First-principles data

We ran RPA@r2SCAN on CdSe [P63/mmc, no. 194] (started as NiAs type) and found that its formation energy is -0.6 eV per atom. Experimentally, CdSe (hexagonal, P63mc) has a formation enthalpy of -136 kJ/mol.

When Cd2HgTe3 [I4/mmm, no. 139] is calculated with LDA (remark: doubtful: it includes the strain energy of another functional's geometry), the formation energy is -0.2 eV per atom.

When CoTi2Si2 [C2/m, no. 12] is calculated with TM (remark: doubtful: it includes the strain energy of another functional's geometry), the formation energy is -0.9 eV per atom.

When AsSb2Te4 [R-3m, no. 166] is calculated with optB86b-vdW (remark: doubtful: it includes the strain energy of another functional's geometry), the formation energy is 0.0 eV per atom.

When Zn3PdGa3Sn2 [P-62m, no. 189] is calculated with mBEEF (remark: doubtful: it includes the strain energy of another functional's geometry), the formation energy is -0.1 eV per atom.

When Ca3Re2O7 [I4/mmm, no. 139] is calculated with r2SCAN, the formation energy is -2.3 eV per atom.

When Ag2ZnSnSe3Te [Cm, no. 8] is calculated with PBEsol+D3 (remark: doubtful: it includes the strain energy of another functional's geometry), the formation energy is -0.2 eV per atom.

When Sr2NiCuP2 [P-6m2] is calculated with LDA (remark: doubtful: it includes the strain energy of another functional's geometry), the formation energy is -0.9 eV per atom.

We ran PBEsol on Tl2BiSbO8 [Immm, no. 71] and found that its formation energy is -1.0 eV per atom.

We ran r2SCAN+D3(BJ) on ZrSn2Te6 [P-31c, no. 163] and found that its formation energy is -0.4 eV per atom.

We ran PBEsol on ScInPbI6 [P312, no. 149] and found that its formation energy is -1.0 eV per atom.

We ran BEEF-vdW on Ga5NAs3P [R3m] and found that its formation energy is -0.2 eV per atom.

When CoAu2Pd [P4/mmm, no. 123] is calculated with WC (remark: doubtful: it includes the strain energy of another functional's geometry), the formation energy is 0.1 eV per atom.

When ordered Cs1.5Na1.5P [P3m1, no. 156] is calculated with PBEsol+D3(BJ) (remark: doubtful: it includes the strain energy of another functional's geometry), the formation energy is -0.3 eV per atom.

When SbNi8CuSn2 [P3m1] is calculated with HSE06 (remark: doubtful: it includes the strain energy of another functional's geometry), the formation energy is -0.1 eV per atom.

We ran PET-OMat-S (machine-learned potential) on Ir2CoCuAl2 [P4mm] and found that its formation energy is -0.5 eV per atom.

We ran RPA@r2SCAN on Zn4N [Pm-3m, no. 221] (remark: doubtful: it includes the strain energy of another functional's geometry) and found that its formation energy is 0.4 eV per atom.

We ran r2SCAN+rVV10 on LiCuIn2Se2S2 [C2, no. 5] (remark: doubtful: it includes the strain energy of another functional's geometry) and found that its formation energy is -0.8 eV per atom.

When BaSnHf2O6 [Fm-3m, no. 225] is calculated with MS1, the formation energy is -3.0 eV per atom.

We ran rMS-RPBEl on TiPtGe [P4/nmm, no. 129] and found that its formation energy is -0.6 eV per atom.

We ran vdW-DF-C09 on NbSnAs [P4/nmm, no. 129] and found that its formation energy is -0.1 eV per atom.

We ran PBEsol on Cd2Hg2SeTe3 [P3m1] and found that its formation energy is -0.3 eV per atom.

When W2ReTe4Se2 [P3m1] is calculated with rVV10, the formation energy is 0.0 eV per atom.

When CuPdAu7 [P-31c, no. 163] is calculated with TM (remark: doubtful: it includes the strain energy of another functional's geometry), the formation energy is 0.0 eV per atom.

When MgCePd2P2 [P-3m1, no. 164] is calculated with N12, the formation energy is -1.0 eV per atom.

We ran vdW-DF-cx on RbLiWO4 [P31c, no. 159] and found that its formation energy is -2.4 eV per atom.

When tetragonal WB is calculated with PBEsol, the formation energy is -0.4 eV per atom. Experimentally, WB (I41/amd) has a formation enthalpy of -63 kJ/mol (α, tetragonal Bg α-MoB-type, 298 K).

We ran LDA on La3Rh2CdGa2 [Amm2, no. 38] and found that its formation energy is -0.6 eV per atom.

We ran PBEsol on HgO [I4/mmm, no. 139] and found that its formation energy is -0.2 eV per atom. As measured, HgO (yellow, orthorhombic, Pnma) has a formation enthalpy of -90.83 kJ/mol (298 K).

When Zr2Ti3Si4 [P21/c] is calculated with MS-PBEl (remark: doubtful: it includes the strain energy of another functional's geometry), the formation energy is -0.9 eV per atom.

We ran AM05 on CuHgAlSe3 [Cm, no. 8] and found that its formation energy is -0.4 eV per atom.

We ran rev-vdW-DF2 on Hf3SSe2Te3 [P3m1] and found that its formation energy is -1.1 eV per atom.